Computed values

When a (1 1 0)-oriented Ca₈Ga₂Si surface in #12 (9.9 Å thick film) is calculated with HSE06 hybrid DFT, the density of electronic states g(E) within roughly 0.2 eV on either side of the Fermi level is 0.391 states/eV per atom. When a (101̄0)-oriented Mg₃La₃AuIn₂ surface in #189 (19.9 Å thick film) is calculated with HSE06 hybrid DFT, the density of electronic states g(E) within roughly 0.2 eV on either side of the Fermi level is 0.733 states/eV per atom. We ran r2SCAN+SOC on Ag₇Cu₂ in #12 and found that its density of electronic states g(E) within roughly 0.2 eV on either side of the Fermi level is 0.260 states/eV per atom. We ran r2SCAN meta-GGA on a (112̄0)-oriented MgLaPd₄In₂ surface in #166 (6.8 Å thick film) (remark: doubtful) and found that its density of electronic states g(E) within roughly 0.2 eV on either side of the Fermi level is 0.516 states/eV per atom. We ran r2SCAN meta-GGA on a (1 0 0)-oriented BaZn₂AlGe surface in #107 (11.1 Å thick film) and found that its density of electronic states g(E) within roughly 0.2 eV on either side of the Fermi level is 0.319 states/eV per atom. When a (112̄0)-oriented BaLa₂Co surface in #164 (6.1 Å thick film) is calculated with HSE06 hybrid DFT, the density of electronic states g(E) within roughly 0.2 eV on either side of the Fermi level is 0.890 states/eV per atom. We ran HISS on a (0 0 1)-oriented La₃In₂Ga₂ surface in #12 (7.8 Å thick film) and found that its density of electronic states g(E) within roughly 0.2 eV on either side of the Fermi level is 0.717 states/eV per atom. When a (0 0 1)-oriented V₆Mo₂Mn surface in #12 (18.9 Å thick film) is calculated with r2SCAN meta-GGA, the density of electronic states g(E) within roughly 0.2 eV on either side of the Fermi level is 1.011 states/eV per atom. We ran GGA-PBEsol on a (0 1 0)-oriented Sr₂NiGe₂ surface in #12 (6.4 Å thick film) and found that its density of electronic states g(E) within roughly 0.2 eV on either side of the Fermi level is 0.841 states/eV per atom. When the (100) surface of TaNb2Mo5 in I4/mmm (4.5 Å film) is calculated with DFT-LDA (remark: doubtful), the density of electronic states g(E) within roughly 0.2 eV on either side of the Fermi level is 1.330 states/eV per atom. We ran BEEF-vdW on CuInGa₃ in #11 and found that its density of electronic states g(E) within roughly 0.2 eV on either side of the Fermi level is 0.325 states/eV per atom. When Rb₂TaF₂Br₄ in #12 is calculated with r2SCAN+D3(BJ)-ATM, the density of electronic states g(E) within roughly 0.2 eV on either side of the Fermi level is 0.487 states/eV per atom. When a (1 1 0)-oriented VHfTaC₃ surface in #107 (8.8 Å thick film) is calculated with GGA-PBEsol, the density of electronic states g(E) within roughly 0.2 eV on either side of the Fermi level is 0.391 states/eV per atom. When AgGa₄Al₃ in #12 is calculated with optB88-vdW, the density of electronic states g(E) within roughly 0.2 eV on either side of the Fermi level is 0.394 states/eV per atom. We ran GGA-PBEsol on the (11-20) surface of SrNiCuSi in P-6m2 (4.0 Å film) (remark: doubtful) and found that its density of electronic states g(E) within roughly 0.2 eV on either side of the Fermi level is 0.885 states/eV per atom. When the (001) surface of La8Al2Ge in C2/m (13.4 Å film) is calculated with r2SCAN meta-GGA, the density of electronic states g(E) within roughly 0.2 eV on either side of the Fermi level is 0.946 states/eV per atom.